We ran transition-state theory on HSE06-D3(BJ)//r²SCAN+rVV10 on H2 adsorbed on surface product of (t-BuN)2Mo(NMe2)2 + O-H* → O-Mo(N-t-Bu)2(NMe2)* + NHMe2 on a-SiO2 with 4.1 OH sites per square nanometer (A = 1.45 nm², P = 10 Pa) (remark: not checked against measurements; one patch of a glass that a learned potential made; the slab has a lower form) and found that its log10 θ_eq of the intact molecule at 250 °C, neglecting reactions is -7.3. We ran r2SCAN on a Zn atom (neighbours O at 1.93, 2.10 and 2.13 Å; H at 1.62 Å; nearest metal Zn at 2.87 Å; 1.62 Å from the defect) at an O vacancy holding two H (charge +2; as one H on metal and a hydroxyl; the missing O was bonded to 3 Zn; nearest metals Zn at 1.8 Å, Zn at 2.2 Å, Zn at 2.5 Å, Zn at 3.2 Å and In at 3.7 Å) in amorphous InGaZnO4 (cooled at 270 K/ps) (remark: not checked against measurements; a learned potential made the glass; without the cell's charged background, about 0.2 eV higher per unit of positive charge; with the core hole its sign may differ) and found that its Zn 1s binding energy shift without final-state effects, relative to the Zn average in the defect-free film is 1.08 eV and its Zn 1s binding energy shift without final-state effects, relative to the same atom in the absence of the defect is 0.49 eV. We ran DD-r²SCAN on F on O's site next to interstitial H in monoclinic HfO2 (P21/c) (on the O site with 3 Hf neighbours at a mean 2.08 Å, net spin 1 μB at charge +1 and 0 μB at charge 0, in a metastable form at charge 0) (remark: one charge is never the lowest (negative U); a lower electronic state was found; such barriers missed their lab check, and real ones can be far lower) and found that its classical electron-capture energy barrier from the crossing of the configuration-coordinate curves, initial charge +1 is 0.00 eV and its Marcus electron-capture barrier, q = +1 is 0.01 eV.